Simulation summary

r2SCAN ΔSCF on r2SCAN+rVV10 geometries predicts that a surface O atom (bonded to 2 Hf, and to B of the adsorbate; 0.1 Å below the adsorbate-free surface's top heavy atom) beside intact adsorbed BCl3 on OH-terminated m-HfO₂(001) (7.6 bridging OH nm⁻²) (coverage 0.95 per nm²) (remark: its lab check passed, but had no case like this) has an O 1s BE (vs. E_vac of the adsorbate-free surface, one-point calibration to experiment) of 536.38 eV, an O 1s BE shift from the substrate signal of 1.07 eV, a ΔBE_initial(O 1s) vs. substrate peak of 0.44 eV and an O 1s core-level shift from the substrate line (final-state part only) of 0.63 eV.

PBEsol ΔSCF on r2SCAN+rVV10 geometries gives a surface O atom (bonded to Si, and to V of the adsorbate; 0.1 Å above the adsorbate-free surface's top heavy atom) beside the adsorbed product of the step O-H* + VOCl3 → O-VCl3(OH)* on SiO₂(101) (α-cristobalite, single SiOH: 4.9 nm⁻²) (coverage 0.61 per nm²) (remark: its lab check passed, but had no case like this; the product may have lower forms) an O 1s BE (vs. E_vac of the adsorbate-free surface, one-point calibration to experiment) of 537.58 eV and an O 1s BE shift from the substrate signal of -0.36 eV.